Calculated properties

Within r2SCAN on r2SCAN+rVV10 geometries, a surface N atom (bonded to H and Al, and to W of the adsorbate; 0.2 Å above the adsorbate-free surface's top heavy atom) beside intact adsorbed WF6 on AlN(10-10) with one NH2 on each surface Al atom and one H on each surface N atom (coverage 1.08 per nm²) (remark: at best metastable, as a reacted form is lower; a bond of the surface opens) is found to have a Bader charge of N (ground state) of -1.52 e and a Bader charge of N (with the core hole, counting its charge) of -1.34 e.
Within r2SCAN on r2SCAN+rVV10 geometries, one Kr atom in vitreous MgAl2O4 (at one cell's lowest site, centred 2.31 Å from the nearest atom of the undisturbed glass, closest contact Kr to Mg 2.60 Å) (remark: not checked against measurements; a learned potential made the glass; bonds of the glass change) is found to have a solution energy (from the free gas, negative if bound) of 1.53 eV.
the aqueous redox couple [WOCl(OH)3(H2O)]⁻/[WCl(OH)4(H2O)]⁻, written as [WOCl(OH)3(H2O)]⁻ + H⁺ + e⁻ ⇌ [WCl(OH)4(H2O)]⁻ was studied in PBE0-D3(BJ)/SMD//B3LYP-D4 with no outer waters (remark: the same calculation in ωB97M-V/SMD missed its lab check; the method's mean absolute error on like measurements is 0.38 V), where its standard reduction potential vs SHE equals -0.92 V.
The reaction Y* + F* + SiH4(g) → YH* + SiH3F(g) at a top Y atom (originally bonded to 3 O and 3 F) on fluorinated bixbyite Y2O3(111), with 3.1 F per nm² (1.94 nm² cell) was studied in r2SCAN+rVV10 (remark: not checked against measurements), where its reaction energy of the ligand's uptake equals 1.32 eV.
A surface Ge atom (bonded to H and 2 Ge, and to C of the adsorbate; 0.1 Å above the adsorbate-free surface's top heavy atom) beside reacted GaMe3 (split into C2H6Ga (on Ge) and CH3 (on Ge)) on hydrogen-passivated Ge(100)-2×1 surface with a single H on every dimer atom (coverage 0.78 per nm²) was studied in HSE06 ΔSCF on r2SCAN+rVV10 geometries (remark: its lab check passed, but had no case like this; a 3p hole stands in for the 3d one; other products may be lower), where its core-level Ge 3d5/2 binding energy (from the vacuum level of the adsorbate-free surface, calibrated to one measured line) equals 34.12 eV and its core-level Ge 3d5/2 binding-energy shift (relative to the substrate's own line) equals 0.42 eV.
the reaction cod* → cyclo[CCH2CH2CHCHCH2CH2CH]* + H* on Al/Cu-terminated θ-CuAl2(101) (cod: 1,5-cyclooctadiene) was studied in RPBE//rev-vdW-DF2 (remark: the reactant is unbound in this method, so this means little), where its activation barrier from the adsorbed reactant equals 1.33 eV.
Within r2SCAN, Ir diffusing by the vacancy mechanism in Ni2Si (dinickel silicide) in Pnma, #62 (on Ni's site, paired with a vacancy of Ni, axes b < a < c, rich limits set by the pure elements or spontaneous vacancies, ignoring other compounds) (remark: this method missed its lab check; diffusion in real samples may be far faster) is found to have an activation energy of diffusion with equilibrium vacancies (Ni-rich) of 2.42 eV and an activation energy of diffusion with equilibrium vacancies (Si-rich) of 1.63 eV.
An N atom (bonded to H, C and Si, and to Zr of the surface) of intact adsorbed SiH2(NHtBu)2 on hydroxylated monoclinic ZrO2(-111) surface (4.5 bridging OH/nm²) (coverage 0.75 per nm²) was studied in r2SCAN+rVV10 (remark: a bond of the surface opens), where its bond length N-H equals 1.02 Å, its bond length N-C equals 1.51 Å, its bond length N-Si equals 1.79 Å, its bond length N-Zr (to the surface) equals 2.51 Å and its height above the adsorbate-free surface's top heavy atom equals 0.8 Å.
The etch step (*Si)3SiBr + HCl(g) → (*Si)2SiBrCl + *SiH (HCl breaking the Si-Si back bond) on Si(111):H (1 H per top Si) (1.15 nm² cell) was studied in HSE06-D3(BJ)//r2SCAN+rVV10 (remark: not checked against measurements), where its adsorption energy before reaction (negative if bound) equals -0.22 eV and its reaction energy (from the separated reactants to the product, at the best site found) equals 0.39 eV.
Mg substituting for B in h-boron nitride (at the measured lattice, charge +1, spin 1, about C3v symmetry, nucleus: B with 3 N at 1.43 to 1.45 Å, 1.43 Å from the atom with the most spin, mean of 6 alike) was studied in HSE06, where its quadrupole coupling eQVzz/h of ¹¹B equals 3.71 MHz, its field-gradient asymmetry η equals 0.11, its net spin on the atom (in its Voronoi cell) equals 0.006 electrons and its net s spin on the atom (in its PAW sphere) equals -0.002 electrons.
Within B3LYP-D4/C-PCM, the third intermediate of the water etch of GeO2, for hydrolytic cleavage of the Ge-O bond of the cluster Ge(OH)3-OGe(OH)3 in aqueous solution (6 further explicit waters, in pure water, associative path; at this point: adduct) is found to have a Ge-O distance (bond to the leaving group) of 2.345 Å.
the reactant complex (RC) of the protolysis Rh(CH3O)2Cl(g) + CH3OH(g) → Rh(CH3O)3(g) + HCl(g) (singlet) was studied in PW6B95-D3(BJ)//ωB97X-D3(BJ) (remark: not checked against measurements), where its enthalpy at 298 K relative to the separated reactants equals -57.0 kJ/mol.